Computed values

TASK run on hexagonal AsBeLi (P63/mmc, hexagonal) finished: m_h* (harmonic average over directions) = 0.365 m₀
DFT-PBEsol run on trigonal MgO6SeSn (P312, trigonal) (remark: doubtful) finished: m_h* (harmonic average over directions) = 3.810 m₀
AM05 run on tetragonal LiO4SbZn (I-4, tetragonal) finished: m_h* (harmonic average over directions) = 3.986 m₀
WC run on KCaSb (P4/nmm) (remark: doubtful) finished: m_h* (harmonic average over directions) = 2.231 m₀
DFT-r2SCAN run on Na2CuAsSe4 (I-42m) finished: m_h* (harmonic average over directions) = 1.521 m₀
TASK run on cubic BaKSb (F-43m, cubic) (remark: doubtful) finished: m_h* (harmonic average over directions) = 1.385 m₀
TM run on orthorhombic Cl4GeNa2 (Cmmm, orthorhombic) (remark: doubtful) finished: m_h* (harmonic average over directions) = 1.958 m₀
DFT-PBEsol run on monoclinic Ag2S3TeTiZn (Cm, monoclinic) (remark: doubtful: the gap is so narrow that the bands may be inverted) finished: m_h* (harmonic average over directions) = 0.917 m₀
DFT-r2SCAN run on tetragonal CdMg2S4Zn (I-4, tetragonal) finished: m_h* (harmonic average over directions) = 0.577 m₀
TPSS run on SrHSI (P63mc) (remark: doubtful) finished: m_h* (harmonic average over directions) = 1.075 m₀
BEEF-vdW run on monoclinic NbO6ScSr2 (C2/m, monoclinic) (remark: doubtful) finished: m_h* (harmonic average over directions) = 2.247 m₀
mTASK run on tetragonal AlGaPbSe4 (P4/nbm, tetragonal) finished: m_h* (harmonic average over directions) = 0.440 m₀
TASK run on monoclinic Hg3S3SeZn (Pm, monoclinic) finished: m_h* (harmonic average over directions) = 0.260 m₀
DFT-r2SCAN run on tetragonal CdHgTe4Zn2 (P-42m, tetragonal) finished: m_h* (harmonic average over directions) = 0.162 m₀, maximum phonon frequency at Γ (simulation cell) = 167.4 cm-1
DFT-r2SCAN run on rhombohedral BiCl6K2Li (R3, rhombohedral) finished: m_h* (harmonic average over directions) = 2.096 m₀
optPBE-vdW run on monoclinic ordered Al0.25In0.75S2 (Cm, monoclinic) finished: m_h* (harmonic average over directions) = 0.823 m₀
rSCAN run on orthorhombic CdPb3S6Sn2 (Amm2, orthorhombic) (remark: doubtful: the gap is so narrow that the bands may be inverted) finished: m_h* (harmonic average over directions) = 0.218 m₀
DFT-r2SCAN run on orthorhombic Se2TeZn3 (C222, orthorhombic) finished: m_h* (harmonic average over directions) = 0.384 m₀
DFT-r2SCAN run on monoclinic IMnO2Sb (P21/m, monoclinic) (remark: not the ground state; doubtful) finished: m_h* (harmonic average over directions) = 1.035 m₀
BLYP run on Sc3In2N5 (R-3m) finished: m_h* (harmonic average over directions) = 0.424 m₀
DFT-r2SCAN run on trigonal Hf2PtSe8Sn (P3m1, trigonal) finished: m_h* (harmonic average over directions) = 1.177 m₀
MN15-L run on Ta2AsPO10 (P-4m2) (remark: doubtful) finished: m_h* (harmonic average over directions) = 1.816 m₀
DFT-r2SCAN run on tetragonal BeSb4Si2Zn (I-4, tetragonal) finished: m_h* (harmonic average over directions) = 0.154 m₀, G_H = 39.62 GPa, E_VRH = 97.31 GPa, stiffness matrix element C11 = 97.50 GPa, stiffness matrix element C12 = 40.53 GPa, stiffness matrix element C13 = 40.60 GPa
DFT-r2SCAN run on orthorhombic AlNbO6Sn2 (Pmm2, orthorhombic) (remark: doubtful) finished: m_h* (harmonic average over directions) = 0.487 m₀
AM05 run on monoclinic lutetium niobate (P21/c, monoclinic) finished: m_h* (harmonic average over directions) = 0.819 m₀
DFT-PBEsol run on monoclinic BaF10La2Sr (C2, monoclinic) (remark: doubtful) finished: m_h* (harmonic average over directions) = 2.514 m₀
r2SCAN+D3(BJ)-ATM run on rhombohedral HfO3Zn (R3c, rhombohedral) finished: m_h* (harmonic average over directions) = 2.782 m₀
r2SCAN+D3(BJ)-ATM run on rhombohedral Ba3OS3SeSi (R3m, rhombohedral) (remark: doubtful) finished: m_h* (harmonic average over directions) = 0.974 m₀
DFT-PBEsol run on rhombohedral AlInO6SnSr (R3, rhombohedral) (remark: doubtful) finished: m_h* (harmonic average over directions) = 2.724 m₀
DFT-PBEsol run on monoclinic HfN4TiZn2 (P2/m, monoclinic) (remark: doubtful: two programs disagree under PBEsol) finished: m_h* (harmonic average over directions) = 0.341 m₀
LDA (VWN) run on LiScSTe (P3m1) finished: m_h* (harmonic average over directions) = 0.297 m₀
DFT-HSE06 run on trigonal AlGa2In3Sb6 (P31m, trigonal) finished: m_h* (harmonic average over directions) = 0.089 m₀